Relaxed structures from a DFT study of interstitial C near the interface of Al2O3 on 4H-SiC(0001)

They can include metastable forms and reference structures, such as a clean host or a free molecule. Learned potentials proposed many of the starting structures, and made any amorphous part.

A periodic cell (Al50C76H4O81Si75), relaxed in r2SCAN:
286
Lattice="11.0974 0 0 -0.4268 11.0892 0 0.2194 0.2714 24.2736" pbc="T T T"
C 8.159 0.779 0.12
C 4.267 4.398 0.139
C 3.415 7.246 0.249
C 0.396 8.194 0.211
C 5.59 9.628 0.162
C 2.534 10.51 0.23
C 0.029 0.071 0.297
C 5.156 1.497 0.306
C 2.165 2.336 0.331
C 10.286 3.034 0.259
C 7.31 3.714 0.26
C 6.46 6.647 0.276
C 8.638 8.899 0.276
C 1.222 5.194 0.37
C 9.418 5.96 0.446
Si 6.482 0.275 0.797
Si 8.579 2.488 0.826
Si 5.597 3.239 0.83
Si 4.81 6.031 0.833
Si 6.869 8.382 0.816
Si 3.927 9.374 0.841
Si 3.457 1.102 0.948
Si 0.431 1.816 0.9
Si 7.708 5.418 0.93
Si 1.533 6.943 0.898
Si 0.836 9.886 0.883
Si 8.97 10.667 0.859
Si 2.616 4.029 0.951
Si 9.861 7.679 0.995
Si 10.64 4.699 1.07
C 6.444 0.275 2.718
C 4.72 6.182 2.726
C 6.88 8.424 2.725
C 3.849 9.158 2.7
C 3.44 1.043 2.799
C 0.465 1.781 2.789
C 8.574 2.491 2.753
C 5.577 3.244 2.75
C 2.588 4.004 2.817
C 7.709 5.446 2.814
C 1.724 6.942 2.765
C 9.852 7.686 2.85
C 0.886 9.908 2.77
C 8.998 10.65 2.76
C 10.681 4.713 2.899
Si 5.167 7.918 3.345
Si 1.73 0.542 3.416
Si 9.845 1.28 3.411
Si 6.865 2.007 3.376
Si 3.886 2.773 3.425
Si 6.006 4.956 3.414
Si 3.021 5.72 3.414
Si 8.133 7.181 3.422
Si 2.149 8.673 3.395
Si 10.27 9.423 3.422
Si 7.294 10.146 3.385
Si 4.315 10.897 3.383
Si 0.886 3.489 3.46
Si 8.967 4.205 3.457
Si 0.017 6.448 3.47
C 1.74 0.536 5.302
C 9.851 1.282 5.306
C 6.858 2.009 5.282
C 3.879 2.758 5.309
C 0.894 3.491 5.335
C 8.985 4.224 5.335
C 6 4.974 5.301
C 3.022 5.72 5.302
C 0.038 6.453 5.338
C 8.136 7.192 5.308
C 5.152 7.931 5.255
C 2.171 8.666 5.286
C 10.279 9.42 5.305
C 7.291 10.145 5.28
C 4.302 10.879 5.273
Si 6.438 0.284 5.913
Si 3.449 1.028 5.92
Si 0.463 1.765 5.942
Si 8.559 2.501 5.941
Si 5.59 3.248 5.929
Si 2.601 3.991 5.942
Si 7.709 5.467 5.941
Si 4.73 6.211 5.926
Si 1.747 6.945 5.945
Si 9.846 7.694 5.936
Si 6.857 8.425 5.921
Si 3.878 9.158 5.916
Si 0.891 9.9 5.929
Si 8.994 10.646 5.927
Si 10.702 4.72 5.954
C 6.43 0.283 7.796
C 3.455 1.031 7.801
C 0.47 1.764 7.821
C 8.559 2.505 7.824
C 5.597 3.257 7.811
C 2.606 3.991 7.824
C 10.707 4.723 7.83
C 7.722 5.475 7.816
C 4.735 6.214 7.813
C 1.749 6.939 7.825
C 9.852 7.694 7.807
C 6.856 8.425 7.806
C 3.877 9.163 7.808
C 0.899 9.891 7.81
C 8.994 10.646 7.806
Si 8.127 0.776 8.446
Si 5.165 1.528 8.431
Si 10.273 2.989 8.447
Si 4.316 4.486 8.449
Si 8.564 8.921 8.445
Si 10.712 11.121 8.438
Si 2.183 2.264 8.451
Si 7.299 3.765 8.468
Si 1.32 5.213 8.466
Si 9.428 5.974 8.453
Si 6.446 6.699 8.463
Si 3.454 7.44 8.458
Si 0.464 8.166 8.453
Si 5.583 9.651 8.462
Si 2.601 10.401 8.45
C 8.11 0.772 10.337
C 5.168 1.543 10.298
C 10.264 2.978 10.324
C 4.319 4.481 10.341
C 9.448 5.992 10.318
C 6.455 6.697 10.346
C 0.476 8.154 10.341
C 8.564 8.93 10.319
C 10.72 11.108 10.316
C 2.192 2.271 10.358
C 7.311 3.788 10.38
C 1.321 5.197 10.368
C 3.448 7.437 10.353
C 5.575 9.646 10.366
C 2.603 10.414 10.351
Si 0.468 1.752 10.909
Si 8.546 2.494 10.908
Si 5.61 3.257 10.938
Si 0.901 9.875 10.948
Si 8.991 10.649 10.917
Si 6.397 0.286 10.983
Si 3.481 1.055 10.963
Si 2.616 3.995 10.959
Si 10.681 4.72 10.952
Si 7.777 5.536 11.042
Si 4.754 6.213 10.955
Si 1.744 6.913 10.973
Si 9.852 7.714 10.963
Si 6.866 8.417 11.004
Si 3.868 9.159 10.966
H 0.501 1.705 12.382
H 4.721 6.189 12.446
O 10.575 4.67 12.535
O 9.083 10.738 12.548
O 6.178 0.339 12.61
O 3.624 1.14 12.634
O 8.434 2.433 12.563
O 5.592 3.183 12.606
O 2.764 4.01 12.636
O 1.836 6.871 12.633
O 9.757 7.893 12.611
O 6.91 8.291 12.601
O 3.745 9.253 12.618
O 0.891 9.684 12.589
O 7.996 5.713 12.665
Al 4.258 10.836 13.498
Al 3.981 2.886 13.59
Al 8.119 7.435 13.562
Al 9.363 4.115 13.686
Al 2.034 8.496 13.673
Al 10.196 9.439 13.69
Al 9.575 1.052 13.762
Al 6.904 2.365 13.759
Al 2.563 5.438 13.938
O 10.335 2.628 14.144
O 10.512 11.134 14.405
O 7.965 1.036 14.6
O 5.124 1.927 14.638
O 7.738 3.779 14.576
O 8.725 8.912 14.602
O 2.731 10.168 14.607
O 3.933 4.402 14.733
O 2.897 7.104 14.724
O 2.064 1.73 14.842
O 0.502 8.763 14.761
Al 1.126 11.098 14.873
O 1.268 4.585 14.953
Al 0.721 2.838 15.057
O 9.766 5.229 15.076
O 5.177 10.456 15.132
O 7.636 6.824 15.225
Al 7.909 5.136 15.735
Al 6.694 11.199 15.788
Al 0.146 5.528 15.98
Al 3.848 9.636 16.073
Al 8.194 8.399 16.215
Al 4.747 1.408 16.276
Al 4.446 4.421 16.425
Al 2.874 7.186 16.488
O 11.013 2.417 16.641
O 1.004 6.917 16.622
Al 0.419 8.646 16.581
O 0.628 10.694 16.616
O 6.236 4.384 16.726
O 4.56 8.044 16.784
O 6.405 1.397 16.893
O 2.334 8.903 16.88
O 7.429 10.048 16.88
O 3.493 11.131 17.042
O 4.03 2.806 17.128
O 9.768 8.53 17.11
O 8.832 5.04 17.331
O 3.256 5.562 17.274
Al 0.255 0.954 17.553
O 0.329 4.748 17.628
Al 6.878 2.965 17.708
Al 10.036 3.591 17.736
O 7.342 7.509 17.664
Al 1.943 10.466 17.89
O 8.563 2.59 17.998
Al 5.677 7.864 18.163
O 1.858 1.12 18.382
Al 1.863 5.206 18.417
Al 8.496 6.387 18.407
Al 3.269 2.17 18.588
O 9.688 11.287 18.555
O 0.6 9.059 18.663
Al 7.198 10.359 18.662
O 5.589 9.573 18.828
Al 9.911 8.955 18.917
O 2.339 3.59 19.194
O 10.59 2.708 19.265
O 6.234 3.42 19.339
O 4.604 1.24 19.443
Al 9.152 1.505 19.381
O 5.443 6.656 19.429
O 9.746 7.165 19.387
O 2.71 10.041 19.412
O 7.431 0.815 19.556
O 8.254 9.326 19.597
Al 4.352 10.541 19.616
O 1.688 6.46 19.704
O 7.977 5.499 19.819
Al 1.817 8.392 19.838
Al 0.983 2.888 20.117
Al 6.252 5.1 20.081
Al 5.842 2.121 20.498
O 3.439 8.145 20.601
O 4.628 4.885 20.825
Al 9.292 6.269 20.935
Al 4.276 6.673 20.911
O 1.471 1.398 21.034
O 10.247 9.709 21.039
O 9.61 1.2 21.221
O 0.684 4.203 21.226
Al 8.531 9.217 21.392
O 4.561 10.378 21.4
Al 11.134 0.309 21.491
Al 1.325 5.913 21.505
O 1.413 8.989 21.566
O 4.373 2.46 21.664
O 10.882 6.906 21.723
O 8.191 7.474 21.708
O 7.17 2.352 21.83
Al 3.074 9.415 21.898
O 9.284 4.65 22.025
O 6.685 5.215 21.955
O 5.522 7.845 22.025
O 7.275 10.366 21.958
Al 2.918 1.511 22.145
O 2.997 5.925 22.086
Al 8.23 0.964 22.355
Al 3.931 4.289 22.373
Al 5.769 9.598 22.438
Al -0.059 8.571 22.491
Al 7.705 3.954 22.565
Al 6.825 6.826 22.604
Al 10.819 4.1 22.743
O 2.737 11 23.01
O 2.464 2.902 23.143
O 0.402 0.363 23.151
O 9.336 9.164 23.151
O 0.944 5.309 23.309
H 5.336 1.794 23.486
H 9.696 6.256 23.633
C 3.562 8.343 23.564

A periodic cell (Al50C76H4O81Si75), relaxed in r2SCAN:
286
Lattice="11.0974 0 0 -0.4268 11.0892 0 0.2194 0.2714 24.2736" pbc="T T T"
C 8.202 0.795 0.127
C 10.376 3.119 0.176
C 7.386 3.725 0.238
C 0.363 8.307 0.182
C 5.576 9.623 0.186
C 0.037 0.101 0.272
C 2.247 2.401 0.309
C 4.419 4.263 0.271
C 1.358 5.322 0.297
C 6.529 6.637 0.253
C 8.613 8.928 0.289
C 2.554 10.615 0.348
C 5.233 1.472 0.35
C 9.5 6.005 0.409
Si 6.523 0.243 0.818
Si 0.498 1.863 0.805
Si 8.662 2.518 0.789
Si 4.902 5.953 0.846
Si 1.629 7.124 0.786
Si 6.862 8.392 0.825
Si 5.714 3.177 0.905
Si 7.789 5.433 0.902
Si 3.873 9.329 0.852
Si 0.86 9.968 0.92
Si 8.996 10.69 0.876
Si 3.517 1.161 0.992
Si 2.703 4.072 0.96
Si 10.76 4.775 1.015
Si 9.876 7.735 0.986
C 6.502 0.289 2.737
C 0.521 1.806 2.728
C 8.647 2.518 2.726
C 4.772 6.208 2.72
C 1.79 7.005 2.699
C 6.913 8.437 2.731
C 3.896 9.198 2.734
C 3.499 1.086 2.833
C 5.665 3.247 2.797
C 2.645 4.037 2.817
C 10.759 4.754 2.848
C 7.771 5.47 2.789
C 9.896 7.719 2.838
C 0.924 9.944 2.793
C 9.037 10.668 2.769
Si 5.198 7.949 3.349
Si 1.781 0.579 3.411
Si 9.906 1.303 3.387
Si 6.942 2.014 3.39
Si 3.949 2.805 3.44
Si 0.943 3.514 3.429
Si 9.038 4.235 3.422
Si 6.068 4.978 3.412
Si 3.065 5.765 3.386
Si 0.088 6.494 3.426
Si 8.178 7.204 3.412
Si 2.204 8.711 3.398
Si 10.313 9.45 3.428
Si 7.336 10.158 3.393
Si 4.365 10.917 3.397
C 1.78 0.566 5.299
C 9.9 1.303 5.289
C 6.916 2.025 5.291
C 3.926 2.789 5.319
C 0.935 3.511 5.311
C 9.037 4.248 5.309
C 6.048 4.999 5.298
C 3.06 5.752 5.285
C 0.086 6.479 5.309
C 8.178 7.211 5.3
C 5.191 7.952 5.26
C 2.207 8.693 5.291
C 10.317 9.442 5.308
C 7.332 10.161 5.287
C 4.346 10.908 5.287
Si 6.481 0.303 5.918
Si 3.491 1.055 5.92
Si 0.503 1.79 5.933
Si 8.612 2.524 5.93
Si 5.64 3.27 5.926
Si 2.64 4.02 5.929
Si 10.747 4.746 5.931
Si 7.757 5.487 5.928
Si 4.768 6.234 5.918
Si 1.786 6.972 5.936
Si 9.888 7.712 5.923
Si 6.895 8.442 5.918
Si 3.917 9.183 5.917
Si 0.929 9.926 5.926
Si 9.034 10.669 5.922
C 6.463 0.302 7.8
C 3.485 1.052 7.802
C 0.501 1.786 7.814
C 8.596 2.526 7.817
C 5.632 3.275 7.81
C 2.634 4.013 7.815
C 10.739 4.744 7.815
C 7.757 5.491 7.807
C 4.765 6.231 7.806
C 1.779 6.958 7.819
C 9.884 7.71 7.798
C 6.887 8.441 7.804
C 3.908 9.182 7.811
C 0.929 9.914 7.808
C 9.026 10.668 7.803
Si 8.158 0.796 8.44
Si 5.195 1.546 8.427
Si 2.211 2.284 8.442
Si 10.305 3.011 8.438
Si 4.345 4.504 8.44
Si 9.46 5.992 8.444
Si 0.492 8.186 8.445
Si 8.595 8.938 8.435
Si 2.63 10.421 8.447
Si 10.742 11.142 8.434
Si 7.332 3.782 8.461
Si 1.347 5.232 8.457
Si 6.476 6.714 8.453
Si 3.483 7.458 8.453
Si 5.614 9.669 8.46
C 8.13 0.788 10.335
C 5.187 1.557 10.297
C 10.284 2.994 10.318
C 4.338 4.496 10.335
C 9.468 6.004 10.316
C 6.476 6.708 10.336
C 0.492 8.171 10.335
C 8.584 8.943 10.31
C 2.623 10.43 10.349
C 10.739 11.126 10.317
C 2.21 2.288 10.351
C 7.332 3.799 10.377
C 1.336 5.211 10.362
C 3.468 7.452 10.351
C 5.598 9.664 10.365
Si 0.487 1.77 10.907
Si 8.568 2.507 10.903
Si 5.627 3.272 10.929
Si 2.633 4.011 10.946
Si 4.774 6.227 10.95
Si 0.919 9.89 10.945
Si 9.007 10.66 10.905
Si 6.415 0.304 10.984
Si 3.496 1.071 10.954
Si 10.696 4.731 10.955
Si 7.794 5.546 11.033
Si 1.759 6.928 10.959
Si 9.866 7.727 10.956
Si 6.883 8.428 10.994
Si 3.89 9.175 10.961
H 0.513 1.729 12.383
H 4.744 6.199 12.44
O 10.567 4.652 12.539
O 9.069 10.733 12.541
O 6.186 0.374 12.618
O 3.625 1.157 12.632
O 8.446 2.434 12.565
O 5.598 3.189 12.6
O 2.77 4.017 12.625
O 1.821 6.879 12.618
O 9.743 7.897 12.606
O 6.909 8.29 12.591
O 3.773 9.272 12.61
O 0.898 9.696 12.584
O 7.995 5.706 12.662
Al 4.242 10.846 13.485
Al 4 2.895 13.567
Al 8.099 7.416 13.556
Al 6.881 2.333 13.746
Al 9.337 4.085 13.672
Al 1.988 8.478 13.664
Al 10.134 9.435 13.678
Al 9.551 1.042 13.765
Al 2.529 5.403 13.941
O 10.309 2.61 14.178
O 10.465 11.112 14.415
O 7.942 1.019 14.608
O 5.108 1.925 14.646
O 7.701 3.752 14.572
O 8.676 8.894 14.607
O 2.693 10.135 14.591
O 3.899 4.366 14.736
O 2.849 7.064 14.72
O 0.439 8.745 14.725
O 2.021 1.666 14.89
Al 1.079 11.045 14.877
O 1.233 4.535 14.956
Al 0.693 2.782 15.097
O 9.712 5.202 15.072
O 5.117 10.483 15.15
O 7.599 6.801 15.224
Al 7.883 5.11 15.719
Al 6.659 11.194 15.793
Al 0.095 5.48 15.961
Al 3.778 9.605 16.055
Al 8.123 8.371 16.216
Al 4.707 1.34 16.266
Al 4.387 4.35 16.429
Al 2.798 7.146 16.482
Al 0.327 8.605 16.527
O 0.917 6.882 16.588
O 0.571 10.629 16.619
O 10.982 2.341 16.691
O 6.169 4.355 16.743
O 4.48 8.039 16.795
O 2.232 8.85 16.799
O 6.367 1.378 16.922
O 7.35 10.024 16.89
O 3.978 2.723 17.146
O 9.692 8.518 17.114
O 3.433 11.077 17.062
O 3.202 5.509 17.245
O 8.759 4.992 17.343
Al 0.226 0.864 17.585
O 0.278 4.691 17.596
Al 6.822 2.967 17.73
O 7.223 7.466 17.662
Al 10.001 3.54 17.763
Al 1.899 10.312 17.894
O 8.503 2.588 18.096
Al 5.58 7.871 18.18
Al 1.822 5.122 18.372
Al 8.352 6.328 18.41
O 1.827 0.93 18.479
Al 3.215 2.043 18.597
O 9.596 11.26 18.556
O 0.497 9.084 18.706
Al 7.112 10.376 18.663
Al 9.801 8.953 18.926
O 5.537 9.56 18.883
O 2.294 3.5 19.148
O 10.579 2.695 19.314
O 9.64 7.114 19.343
O 2.823 9.582 19.264
Al 9.148 1.491 19.447
O 6.063 3.414 19.353
O 4.509 1.108 19.546
O 5.212 6.718 19.501
O 7.339 0.842 19.597
O 1.601 6.432 19.566
O 8.126 9.296 19.577
Al 4.252 10.419 19.706
O 7.748 5.528 19.838
Al 1.626 8.417 19.928
Al 6.008 5.09 20.099
Al 0.967 2.927 20.18
Al 5.963 2.002 20.454
O 4.258 5.001 20.948
Al 9.236 6.314 20.901
O 10.079 9.667 20.982
O 1.52 1.476 21.123
O 0.68 4.36 21.148
Al 4.274 6.827 21.103
O 9.677 1.121 21.216
O 2.714 7.685 21.238
Al 1.3 6.118 21.355
Al 8.39 9.217 21.384
Al 10.833 11.291 21.439
O 1.247 9.543 21.49
O 4.295 10.105 21.465
O 10.914 7.097 21.642
O 4.601 2.424 21.703
O 8.134 7.447 21.691
O 7.312 2.369 21.782
O 5.557 7.902 21.927
O 7.155 10.416 21.929
O 9.281 4.774 21.991
O 6.479 5.124 21.978
Al 3.06 1.541 22.141
Al 2.805 9.35 22.32
Al 8.307 0.952 22.381
Al 7.725 3.972 22.534
Al 10.937 8.783 22.497
Al 5.674 9.618 22.489
Al 4.279 4.161 22.562
Al 6.78 6.803 22.59
Al 10.883 4.293 22.702
O 3.828 6.284 22.878
O 2.687 2.971 23.122
O 1.237 5.429 23.144
O 9.202 9.14 23.141
O 2.73 11.091 23.119
O -0.144 11.18 23.138
H 5.428 1.792 23.532
H 9.745 6.352 23.595
C 3.913 7.045 23.939
C 3.35 8.306 24.011

A periodic cell (Al50C76H4O81Si75, charge +1, net moment 1 μB), relaxed in r2SCAN:
286
Lattice="11.0974 0 0 -0.4268 11.0892 0 0.2194 0.2714 24.2736" pbc="T T T"
C 8.172 0.775 0.102
C 5.63 9.643 0.102
C 2.534 10.549 0.143
C 10.28 3.018 0.224
C 7.292 3.713 0.216
C 4.276 4.337 0.215
C 6.44 6.617 0.218
C 0.452 8.141 0.233
C 8.681 8.868 0.226
C 0.035 0.048 0.276
C 5.169 1.473 0.299
C 3.331 6.928 0.32
C 2.173 2.325 0.357
C 1.214 5.116 0.397
C 9.434 5.934 0.431
Si 6.503 0.254 0.786
Si 8.577 2.48 0.797
Si 6.878 8.368 0.756
Si 3.94 9.401 0.76
Si 0.869 9.872 0.846
Si 8.982 10.645 0.836
Si 3.461 1.085 0.935
Si 0.431 1.796 0.88
Si 5.61 3.196 0.858
Si 7.707 5.412 0.904
Si 4.799 6.001 0.876
Si 1.583 6.859 0.933
Si 2.607 3.997 1.025
Si 9.891 7.652 0.995
Si 10.637 4.658 1.069
C 3.861 9.147 2.648
C 6.457 0.253 2.704
C 8.579 2.478 2.728
C 6.893 8.401 2.68
C 0.905 9.89 2.74
C 9.007 10.626 2.736
C 3.453 1.016 2.786
C 0.474 1.764 2.771
C 5.595 3.216 2.76
C 7.716 5.429 2.791
C 4.747 6.145 2.759
C 1.721 6.903 2.799
C 9.864 7.664 2.841
C 2.6 3.977 2.86
C 10.691 4.691 2.894
Si 5.173 7.903 3.318
Si 1.742 0.52 3.403
Si 9.852 1.261 3.391
Si 6.879 1.978 3.375
Si 3.902 2.74 3.436
Si 8.974 4.189 3.446
Si 6.024 4.933 3.428
Si 3.036 5.702 3.441
Si 8.14 7.164 3.405
Si 2.168 8.65 3.371
Si 10.286 9.404 3.404
Si 7.303 10.12 3.365
Si 4.325 10.864 3.369
Si 0.89 3.466 3.47
Si 0.027 6.427 3.482
C 5.162 7.917 5.24
C 1.751 0.52 5.291
C 9.86 1.264 5.29
C 6.872 1.986 5.278
C 3.893 2.735 5.314
C 0.9 3.472 5.339
C 8.993 4.206 5.326
C 6.017 4.951 5.309
C 3.034 5.702 5.319
C 0.042 6.434 5.345
C 8.144 7.175 5.295
C 2.183 8.651 5.272
C 10.292 9.404 5.292
C 7.301 10.124 5.266
C 4.313 10.861 5.264
Si 6.448 0.262 5.907
Si 3.461 1.006 5.918
Si 0.47 1.746 5.938
Si 8.571 2.482 5.935
Si 5.605 3.226 5.932
Si 2.611 3.971 5.945
Si 7.722 5.451 5.938
Si 4.745 6.197 5.925
Si 1.756 6.932 5.943
Si 9.854 7.679 5.931
Si 6.865 8.408 5.913
Si 3.888 9.142 5.909
Si 0.904 9.883 5.921
Si 9.004 10.629 5.916
Si 10.708 4.703 5.957
C 6.439 0.265 7.797
C 3.464 1.014 7.803
C 0.478 1.749 7.819
C 8.57 2.49 7.821
C 5.609 3.24 7.813
C 2.615 3.975 7.824
C 10.715 4.709 7.833
C 7.735 5.464 7.813
C 4.748 6.203 7.814
C 1.758 6.929 7.825
C 9.86 7.685 7.806
C 6.865 8.411 7.804
C 3.885 9.149 7.808
C 0.908 9.879 7.807
C 9.002 10.633 7.801
Si 8.134 0.762 8.446
Si 5.175 1.511 8.432
Si 2.192 2.248 8.448
Si 10.282 2.975 8.447
Si 4.327 4.473 8.442
Si 8.572 8.91 8.444
Si 10.72 11.106 8.434
Si 7.313 3.753 8.459
Si 1.33 5.201 8.459
Si 9.439 5.965 8.451
Si 6.458 6.686 8.464
Si 3.464 7.429 8.458
Si 0.472 8.156 8.452
Si 5.589 9.634 8.464
Si 2.609 10.388 8.453
C 8.113 0.762 10.346
C 5.177 1.531 10.307
C 10.272 2.969 10.33
C 4.33 4.471 10.335
C 9.46 5.987 10.319
C 0.485 8.148 10.348
C 8.572 8.923 10.324
C 10.726 11.098 10.317
C 2.199 2.262 10.358
C 7.325 3.782 10.369
C 1.333 5.191 10.36
C 6.468 6.685 10.353
C 3.456 7.428 10.36
C 5.578 9.63 10.375
C 2.609 10.408 10.364
Si 0.477 1.742 10.909
Si 8.55 2.488 10.906
Si 5.627 3.253 10.918
Si 2.626 3.987 10.947
Si 10.698 4.716 10.944
Si 8.998 10.643 10.918
Si 6.397 0.268 10.997
Si 3.488 1.054 10.972
Si 7.794 5.524 11.041
Si 4.764 6.201 10.953
Si 1.753 6.903 10.969
Si 9.861 7.709 10.966
Si 6.874 8.405 11.008
Si 3.869 9.149 10.978
Si 0.904 9.869 10.955
H 0.515 1.685 12.384
H 4.726 6.174 12.446
O 10.611 4.69 12.529
O 6.157 0.29 12.624
O 8.422 2.452 12.566
O 5.626 3.206 12.591
O 2.775 4.014 12.627
O 1.845 6.865 12.637
O 9.765 7.899 12.621
O 6.923 8.276 12.608
O 3.712 9.252 12.644
O 0.883 9.682 12.607
O 9.098 10.747 12.554
O 3.63 1.16 12.654
O 8.034 5.683 12.676
Al 4.222 10.845 13.498
Al 4.039 2.948 13.557
Al 8.143 7.44 13.565
Al 9.359 4.168 13.651
Al 2.036 8.504 13.677
Al 10.194 9.466 13.685
Al 9.575 1.079 13.753
Al 6.919 2.424 13.779
Al 2.552 5.462 13.91
O 10.332 2.663 14.109
O 10.486 11.15 14.444
O 7.967 1.068 14.604
O 5.16 2.02 14.649
O 7.757 3.814 14.613
O 8.742 8.923 14.618
O 3.95 4.46 14.697
O 2.855 7.126 14.744
O 2.734 10.185 14.671
O 0.508 8.814 14.802
O 2.031 1.695 14.93
O 1.276 4.59 14.945
Al 1.094 11.07 14.926
Al 0.707 2.837 15.039
O 9.771 5.289 15.042
O 7.625 6.862 15.239
O 5.104 10.6 15.228
Al 7.95 5.19 15.744
Al 6.705 11.251 15.8
Al 0.152 5.546 15.951
Al 3.815 9.664 16.149
Al 4.754 1.364 16.236
Al 8.167 8.425 16.213
Al 4.453 4.433 16.379
Al 2.86 7.204 16.503
O 10.921 2.414 16.596
Al 0.396 8.672 16.618
O 0.984 6.936 16.667
O 0.613 10.681 16.684
O 6.232 4.436 16.752
O 4.557 8.032 16.761
O 6.402 1.431 16.912
O 7.416 10.064 16.87
O 2.346 8.921 16.986
O 4.029 2.808 17.057
O 9.723 8.48 17.192
O 3.522 11.134 17.227
O 8.91 5.154 17.329
O 3.261 5.565 17.265
Al 0.218 0.987 17.531
O 0.351 4.708 17.574
Al 6.832 3.005 17.694
Al 10.016 3.616 17.705
O 7.31 7.508 17.702
O 8.514 2.68 18.052
Al 1.892 10.464 18.058
Al 5.636 7.842 18.154
O 1.801 1.194 18.378
Al 1.87 5.139 18.354
Al 8.72 6.608 18.351
Al 3.263 2.189 18.508
O 9.651 11.24 18.526
O 0.62 9.129 18.682
Al 7.146 10.344 18.65
O 5.525 9.572 18.77
Al 9.888 9.231 19.002
O 10.608 2.649 19.179
O 2.375 3.597 19.191
O 4.665 1.431 19.393
Al 9.124 1.513 19.367
O 6.209 3.571 19.363
O 7.398 0.827 19.515
O 5.36 6.534 19.476
O 9.89 7.341 19.486
Al 4.386 10.74 19.458
O 8.148 9.293 19.597
O 1.548 6.266 19.713
O 2.669 10.46 19.693
O 8.158 5.629 19.751
Al 1.459 8.066 19.85
Al 6.501 5.223 19.922
Al 0.99 2.836 20.047
O 3.247 8.158 20.147
Al 5.866 2.216 20.486
Al 9.394 6.325 20.946
Al 4.296 7.021 20.894
O 10.153 9.84 20.868
O 1.464 1.42 21.035
O 9.591 1.278 21.195
O 0.645 4.104 21.214
O 4.618 10.456 21.244
O 1.269 8.956 21.421
Al 8.533 9.207 21.39
Al 2.905 9.688 21.375
Al 11.103 0.346 21.481
Al 1.451 5.708 21.482
O 4.382 2.682 21.59
O 3.372 5.595 21.635
O 8.208 7.431 21.727
O 7.156 2.371 21.8
O 6.426 5.174 21.765
O 11.001 6.8 21.768
O 5.59 7.911 21.838
O 9.214 4.695 22.017
O 7.306 10.383 21.953
Al 2.934 1.567 22.078
Al 8.239 0.981 22.354
Al 5.733 9.682 22.367
Al 7.622 3.986 22.523
Al 6.779 6.818 22.543
Al 3.931 4.155 22.626
Al 0.034 8.448 22.593
O 3.321 8.442 22.64
Al 10.781 4.124 22.731
O 2.726 11.072 22.887
O 0.357 0.351 23.129
O 9.425 9.115 23.088
O 2.571 2.897 23.173
O 1.16 5.199 23.25
H 5.37 1.766 23.479
H 9.704 6.238 23.617
C 3.638 8.317 23.855
